Calculated properties

- In-Zn-O in the amorphous phase (In:Zn at. ratio 1:1), Zn atom (bonded to 3 O; to 4 O without the defect; 3.10 Å from the defect) at an O vacancy holding one H (charge -1; as H on metal; the missing O was bonded to 3 In; nearest metals In at 2.1 Å, In at 2.2 Å, In at 2.3 Å, Zn at 3.1 Å and Zn at 3.2 Å): HSE06 on r²SCAN geometries (remark: such values missed their lab check; a learned potential made the glass; it may ionize in a larger cell; metals trap two of the electrons, and in HSE06 such forms are almost never as stable as charge +1) quadrupole coupling C_Q of ⁶⁷Zn 12.6 MHz
- a-In–Ga–Zn–O with cation ratio In:Ga:Zn = 2:3:1, O atom (bonded to 3 Ga; 2.57 Å from the defect) at an O vacancy holding one H (charge -1; as H on metal; the missing O was bonded to 2 In and 2 Ga; nearest metals In at 1.6 Å, In at 2.1 Å, Ga at 2.2 Å, Ga at 2.3 Å and Zn at 3.4 Å): HSE06 on r²SCAN geometries (remark: such values missed their lab check; a learned potential made the glass; metals trap two of the electrons, and in HSE06 such forms are almost never as stable as charge +1) quadrupole coupling C_Q of ¹⁷O 4.43 MHz